Q: What does the Boltzmann equation for a metal (on r²SCAN's electron-phonon coupling, with PBEsol's spin-orbit correction) give for Sc3P2Te (No. 164) (spin-orbit: if heavy)?
A: The phonon-limited resistivity at 300 K is 17.78 μΩ cm, the phonon-limited resistivity at 300 K along the best direction in r2SCAN, with any correction for spin-orbit coupling is 12.88 μΩ cm, the ratio of the highest to the lowest resistivity by direction in r2SCAN, with any correction for spin-orbit coupling is 5.78, the mean free path of electrons at 300 K in r2SCAN, with any correction for spin-orbit coupling is 15.1 nm, the Drude lifetime of the electrons at 300 K in r2SCAN, with any correction for spin-orbit coupling is 25.5 fs and the resistivity at 300 K of a square wire 8 nm wide in r2SCAN, with any correction for spin-orbit coupling is 32.3 μΩ cm.

Task: estimate the r²SCAN result for the tin molybdenum oxide SnMo2O8 (No. 198).
Answer: change of the mean refractive index with pressure 3.02 10⁻³ per GPa, largest stress-optic coefficient 6.51 per TPa, largest acousto-optic figure of merit for longitudinal sound 0.93 10⁻¹⁵ s³/kg and largest Brillouin figure n⁷p²/ρv 57.2 10⁻⁹ m² s/kg

Task: estimate the optB86b-vdW result for RuB2 (R-3m).
Answer: formation energy -0.20 eV/atom

Q: What does r²SCAN give for Mg15Ti2O14NF4 (No. 164)?
A: The contrast of the reflectance between polarisations at 555 nm is 15 points.

Task: estimate the r²SCAN result for the (0001) surface of aluminum iridium oxide AlIrO3 (No. 194).
Answer: ionization energy 5.37 eV

Task: estimate the r²SCAN+U result for 2H-CuFeO2.
Answer: formation energy -1.26 eV/atom
In the lab, CuFeO2 (R-3m) shows a formation enthalpy of -1.38 eV/atom (single crystal, 298 K).

Q: What does HSE06 give for the lutetium molybdenum oxide Lu2MoO6 (No. 150)?
A: The lattice thermal conductivity along a at 300 K by the Boltzmann equation in HSE06 is 1.34 W/(m K), the lattice thermal conductivity along b at 300 K by the Boltzmann equation in HSE06 is 1.34 W/(m K), the lattice thermal conductivity along c at 300 K by the Boltzmann equation in HSE06 is 2.02 W/(m K), the free path beyond which half of the heat is carried at 300 K by the Boltzmann equation in HSE06 is 11.1 nm, the mean lattice thermal conductivity with one isotope of each element at 300 K by the Boltzmann equation in HSE06 is 1.57 W/(m K) and the share of the heat-carrying phonons' scattering that is by four-phonon collisions at 300 K by the Boltzmann equation in HSE06 is 7.0 %.

Task: estimate the HSE06 result for CaLa(PO4)F2 (No. 9).
Answer: calculated band gap 7.40 eV